{"formula": "RaTaO3", "sg": "Pm-3m", "xc": "r²SCAN", "density [g/cm³]": 10.68, "energy above competing phases [meV/atom]": 59, "cohesive energy [eV/atom]": 6.62, "states at Fermi level [per eV per atom]": 0.24}
{"formula": "NaNbWO6", "sg": "P1", "xc": "r²SCAN", "density [g/cm³]": 5.72, "cohesive energy [eV/atom]": 6.16}
{"formula": "Mg2ZnF6", "sg": "P321", "xc": "r²SCAN", "density [g/cm³]": 3.85, "cohesive energy [eV/atom]": 4.53}
{"formula": "CsNaZrI6", "sg": "P312", "xc": "r2SCAN+rVV10", "density [g/cm³]": 3.83, "energy above competing phases [meV/atom]": 74, "cohesive energy [eV/atom]": 3.13}
{"formula": "MgB2N2", "sg": "R-3m", "xc": "r²SCAN", "density [g/cm³]": 3.40, "energy above competing phases [meV/atom]": 409, "cohesive energy [eV/atom]": 5.43}
{"formula": "Cs3CdBr5", "sg": "I4/mcm", "xc": "r2SCAN+rVV10", "density [g/cm³]": 4.31, "energy above competing phases [meV/atom]": 12, "cohesive energy [eV/atom]": 2.97}
{"formula": "K3Pb3Sn2SiH3", "sg": "P31m", "xc": "r2SCAN+rVV10", "density [g/cm³]": 5.11, "energy above competing phases [meV/atom]": 73, "cohesive energy [eV/atom]": 2.73}
{"formula": "Cs2LiGaF6", "sg": "P-3m1", "xc": "r²SCAN", "density [g/cm³]": 4.47, "energy above competing phases [meV/atom]": -5, "cohesive energy [eV/atom]": 4.19}
{"formula": "ZnBr2", "sg": "P3121", "xc": "r²SCAN", "density [g/cm³]": 4.07, "energy above competing phases [meV/atom]": 31, "cohesive energy [eV/atom]": 2.39, "lab value": "ZnBr2 (I41/acd): cohesive energy 162.6 kcal/mol; ZnBr2 (orthorhombic): density 4.22 g/cm³ (295 K)"}
{"formula": "K2TiF6", "sg": "P-3m1", "xc": "r2SCAN+rVV10", "density [g/cm³]": 3.17, "energy above competing phases [meV/atom]": -65, "cohesive energy [eV/atom]": 4.92, "lab value": "density 3.012 g/cm³ (trigonal, 288 K)"}
{"formula": "NaCu2S2", "sg": "P-3m1", "xc": "r2SCAN+rVV10", "density [g/cm³]": 4.28, "energy above competing phases [meV/atom]": -15, "cohesive energy [eV/atom]": 3.75, "states at Fermi level [per eV per atom]": 0.64}
{"formula": "Bi2CdSe3Br2", "sg": "C2/m", "xc": "r²SCAN", "density [g/cm³]": 5.98, "energy above competing phases [meV/atom]": 59, "cohesive energy [eV/atom]": 2.60}